Calculated properties

gaseous SnH3(nPr) | PBE0-D3(BJ) | Sn-H bond length (central atom to ligand) 1.712 Å | Sn-C bond length (central atom to ligand) 2.149 Å | IAO net atomic charge on the central tin atom 0.68 e | atoms-in-molecules (AIM) charge of the central Sn atom 1.42 e
gaseous SnH(NMe2)3 | PBE0-D3(BJ) | Sn-H bond length (central atom to ligand) 1.714 Å | shortest center-to-ligand Sn-N distance 2.014 Å | maximum centre–ligand Sn–N bond distance 2.024 Å | IAO net atomic charge on the central tin atom 1.28 e | atoms-in-molecules (AIM) charge of the central Sn atom 1.99 e